First-principles data

Formula; Symmetry; System; Method; Result
monoclinic Sc₃AlInN₅ (scandium aluminum indium nitride); Cm; -; DFT-PBEsol; calculated E_gap 1.1 eV
rhombohedral ordered In₀.₅Ga₀.₅Te; R3̄m; (112̄0) face, 8.5 Å film; r2SCAN+SOC; density of states within about 0.2 eV of the Fermi energy 0.348 states/eV per atom